At the r²SCAN+D3(BJ) level, Hf2VSe4Te2 (space group C2/m) (at 1.5 GPa) shows a density of states within about 0.2 eV of the Fermi level of 0.330 states/eV per atom, a spin polarisation near the Fermi level of 46.44 % and a largest spin moment on one atom of 1.673 μB.